{"compound": "MgO/MnO/CaO/Mo(100) at −0.3% strain", "method": "Our DFT code (r2SCAN)", "Φ [eV]": 2.52, "E_order [meV]": 59.0, "thickness-integrated film stress [N/m]": -2.91, "ideal work of separation [J/m2]": 1.92}
{"compound": "Ag(100)/NiO/NiO heterostructure at −0.5% strain", "method": "Our DFT code (PBE)", "Φ [eV]": 4.17, "E_order [meV]": 116, "thickness-integrated film stress [N/m]": 2.89, "ideal work of separation [J/m2]": 0.798}
{"compound": "Pt/Ni1/Co3/Zn1 at −2.5% strain", "method": "spin-polarised PBEsol", "Φ [eV]": 4.51}
{"compound": "Ag(100)/MgO/NiO/MgO heterostructure under 2% compressive strain", "method": "VASP (PBE+U)", "Φ [eV]": 2.99, "E_order [meV]": 64.7, "ideal work of separation [J/m2]": 0.314}
{"compound": "Pd(100)|NiO|MgO", "method": "VASP (PBE+U)", "Φ [eV]": 3.33, "E_order [meV]": 42.4, "thickness-integrated film stress [N/m]": -10.8, "ideal work of separation [J/m2]": 0.760}
{"compound": "Mo(100)|ZnO|MnO|CaO", "method": "VASP (PBE+U)", "Φ [eV]": 1.51, "E_order [meV]": 35.7, "thickness-integrated film stress [N/m]": -9.37, "ideal work of separation [J/m2]": 3.09}
{"compound": "Ag(100)|MgO|MnO at −0.5% strain", "method": "VASP (PBE+U)", "Φ [eV]": 2.86, "E_order [meV]": 44.0, "thickness-integrated film stress [N/m]": -6.31, "ideal work of separation [J/m2]": 0.398}
{"compound": "Ag(100)/MnO/NiO heterostructure", "method": "VASP (PBE+U)", "Φ [eV]": 4.20, "E_order [meV]": 29.2, "ideal work of separation [J/m2]": 0.453}
{"compound": "Pt/Co3/Rh1/Cu1/Ag1 at −1.5% strain", "method": "spin-polarised PBEsol", "Φ [eV]": 4.61, "capping-layer work of separation W_sep [J/m2]": 5.15}
{"compound": "Pt/Co₃/Pd₁/Cu₁ stack under −2% strain", "method": "Quantum ESPRESSO (ultrasoft)", "Φ [eV]": 4.76, "capping-layer work of separation W_sep [J/m2]": 4.02}
{"compound": "Au(100)|MgO|NiO|MnO at +2% strain", "method": "VASP (PBE+U)", "Φ [eV]": 3.61, "E_order [meV]": 31.5, "ideal work of separation [J/m2]": 0.426}
{"compound": "W(100)/MgO/MnO stack at a strain of −2%", "method": "VASP (PBE+U)", "Φ [eV]": 2.44, "E_order [meV]": 5.65, "thickness-integrated film stress [N/m]": 0.507, "ideal work of separation [J/m2]": 2.26}
{"compound": "Rh/Co₁/Re₁/Zn₁ stack under +1.5% strain", "method": "spin-polarised PBEsol", "Φ [eV]": 4.80, "capping-layer work of separation W_sep [J/m2]": 6.68}
{"compound": "Pt/Co₃/Pd₁/Ag₁ stack under −2% strain", "method": "Quantum ESPRESSO (ultrasoft)", "Φ [eV]": 4.71, "capping-layer work of separation W_sep [J/m2]": 4.12}
{"compound": "Ru/Co₂/Pt₁ (ε = +0.5%)", "method": "Quantum ESPRESSO (ultrasoft)", "Φ [eV]": 5.43}
{"compound": "Ag(100)|MgO|NiO|ZnO at −1.5% strain", "method": "VASP (PBE+U)", "Φ [eV]": 3.44, "E_order [meV]": 59.9, "ideal work of separation [J/m2]": 0.337}
{"compound": "Pt/Co3/Pd2/Zn1 at −2% strain", "method": "spin-polarised PBEsol", "Φ [eV]": 4.53}
{"compound": "Os/Co₄/Ag₁ (ε = −2.5%)", "method": "spin-polarised PBEsol", "Φ [eV]": 4.70}
{"compound": "Os/Co₃/Cu₂ (ε = −0.8%)", "method": "spin-polarised PBEsol", "Φ [eV]": 4.63, "capping-layer work of separation W_sep [J/m2]": 3.77}
{"compound": "+2%-strained Cu/Co₁/Ni₃/Co₁/Rh₁/Cu₂/Zn₁ multilayer", "method": "Quantum ESPRESSO (ultrasoft)", "Φ [eV]": 4.68}
{"compound": "W(100)|ZnO|MnO|MnO at −1.5% strain", "method": "VASP (PBE+U)", "Φ [eV]": 2.97, "E_order [meV]": 44.3, "thickness-integrated film stress [N/m]": -2.89, "ideal work of separation [J/m2]": 3.00}
{"compound": "Ru/Co3/Ru1/Ag1 at +0.5% strain", "method": "Quantum ESPRESSO (ultrasoft)", "Φ [eV]": 4.81, "capping-layer work of separation W_sep [J/m2]": 5.94}
{"compound": "Mo(100)|CaO|MnO at −0.3% strain", "method": "Our DFT code (PBE)", "Φ [eV]": 3.15, "E_order [meV]": 59.0, "thickness-integrated film stress [N/m]": -6.05, "ideal work of separation [J/m2]": 1.60}
{"compound": "Ag(100)|MgO|NiO|MnO", "method": "VASP (PBE+U)", "Φ [eV]": 2.97, "E_order [meV]": 48.9, "ideal work of separation [J/m2]": 0.378}